Computed values

| formula | space group | case | functional | remark | result |
|---|---|---|---|---|---|
| FeS | - | Au atom occupying a Fe lattice site in a sheet, doped with 25% gold | LDA | - | z_max − z_min of the atomic positions 2.586 angstrom; avg. dopant–NN distance (4 neighbors) 2.398 angstrom; relative variation of the area per atom 6.504 % |
| monoclinic ZnPS₃ | #12 | 2D slab, layer count 3 | r2SCAN+D3(BJ) | - | hole conductivity effective mass (directional harmonic mean) 0.488 m0 |
| orthorhombic ordered Zr₀.₅Ti₀.₅Si (010) surface | #26 | 5.2 Å thick film | PBEsol | - | electronic density of states near the Fermi level (within about 0.2 eV) 1.198 states/eV per atom |
| rhombohedral ordered Hg₀.₈Zn₀.₂Se₀.₂Te₀.₈ | #160 | - | r2SCAN | doubtful: it includes the strain energy of another functional's geometry | E_form -0.26 eV/atom |
| orthorhombic VTiSi₂ | #25 | - | TPSS | - | electronic density of states near the Fermi level (within about 0.4 eV) 0.612 states/eV per atom |
| triclinic Sn₃Si₂GeO₁₂ | #1 | - | MACE-MPA-0 (machine-learned potential) | - | B_0 24 GPa |
| tetragonal V₄TiSi₃ | #140 | - | r2SCAN | doubtful: it includes the strain energy of another functional's geometry | E_form -0.59 eV/atom |
| L12 PdNi3 | Pm-3m | - | PBE | - | length of lattice vector a 3.644 angstrom; ρ 9.694 g/cm^3; mean distance to the closest neighbouring atom 2.577 angstrom; minimum atomic pair distance r_min 2.577 angstrom |
| orthorhombic SnF₂ (001) surface | - | 16.5 Å thick film | HSE06@PBE | doubtful: the cells may differ in a second way, such as a distortion that only some of them made, so their differences needn't come from the stated change | calculated bandgap energy 4.30 eV |
| monoclinic Ta₂O₅ | #8 | neutral vacant O site (site 11 of 11), Ta-rich environment, 42 atoms per supercell | PET-MAD-S 1.6 (machine-learned potential) | - | formation enthalpy 0.84 eV |
| monoclinic ZrSiGeO₆ | #3 | - | MACE-MPA-0 (machine-learned potential) | - | frequency of the highest optical mode at Γ in the computed cell 978.5 cm^-1 |
| hexagonal Ag₆Ca₆As₅P | #174 | - | PBEsol | - | formation energy referenced to the P6̄2m phases of CaAgP and CaAgAs 0.662 meV per atom |